{"compound": "Ti5VC6 (010)", "space_group": "C2/m", "system": "4.5 Å thick", "method": "PBE", "calculated energy gap [eV]": 0.0}
{"compound": "ordered In0.5Al0.5Sb (11-20)", "space_group": "P3m1", "system": "8.9 Å thick", "method": "optB88-vdW", "surface energy per unit area [J/m²]": 0.5}
{"compound": "CrSb", "system": "(10-10)-oriented film, ~10 Å thick, outermost Sb replaced by As", "method": "PBEsol", "net spin moment [μB/atom]": 1.5}
{"compound": "FeB2", "space_group": "Pnma", "method": "vdW-DF-cx", "calculated direct band gap [eV]": 0.629}